First-principles data

According to DFT (r2SCAN), Li3LuCl6 (space group C2) has a shear modulus of 13 GPa and a Young's modulus of 32 GPa.
At the DFT-PBEsol level, ZrTiC2 (zirconium titanium carbide) (space group R-3m) shows a shear modulus of 173 GPa and a Young's modulus of 421 GPa.
At the r2SCAN+rVV10 level, ZnBe2Se3 (zinc beryllium selenide) (space group Cc) shows a shear modulus of 46 GPa and a Young's modulus of 114 GPa.
At the r2SCAN+D4 level, Zr2GeAsTe2 (space group P-4m2) shows a shear modulus of 32 GPa and a Young's modulus of 78 GPa.
According to DFT (r2SCAN), HfTi5N4 (hafnium titanium nitride) (space group C2/m) has a shear modulus of 125 GPa and a Young's modulus of 313 GPa.
According to r2SCAN+rVV10, Ag18Bi5RuSe18 (silver bismuth ruthenium selenide) (space group P1) has a shear modulus of 12 GPa and a Young's modulus of 33 GPa.
According to r2SCAN+rVV10, Hg2Sn3Se8 (mercury tin selenide) (space group C2/m) has a shear modulus of 15 GPa and a Young's modulus of 40 GPa.
According to DFT (r2SCAN), Ni4Zn3Si (space group P4/mmm) has a shear modulus of 67 GPa and a Young's modulus of 177 GPa.
At the r2SCAN+rVV10 level, the Ca-Pd-Bi compound Ca2Pd2Bi (space group Immm) shows a shear modulus of 24 GPa and a Young's modulus of 65 GPa.
At the r2SCAN+rVV10 level, double perovskite strontium zinc tungstate (space group P21/c) shows a shear modulus of 61 GPa and a Young's modulus of 163 GPa.
According to r2SCAN+rVV10, Sm2TlTe (samarium thallium telluride) (space group Cmcm) has a shear modulus of 33 GPa and a Young's modulus of 86 GPa.
According to DFT (r2SCAN), Hg16Cd15PtO16Se16 (space group P1) has a shear modulus of 13 GPa and a Young's modulus of 36 GPa.
According to r2SCAN+rVV10, Sr2Zn3(PO4)2(TeO3)2 (space group P21/c) has a shear modulus of 37 GPa and a Young's modulus of 95 GPa.
At the DFT (r2SCAN) level, Hf2AlC MAX phase shows a shear modulus of 114 GPa and a Young's modulus of 271 GPa.
According to DFT (r2SCAN), Cu3Ga (space group P63/mmc) has a shear modulus of 52 GPa and a Young's modulus of 139 GPa.
At the DFT (r2SCAN) level, TaNb2B4 (tantalum niobium boride) (space group Immm) shows a shear modulus of 216 GPa and a Young's modulus of 520 GPa.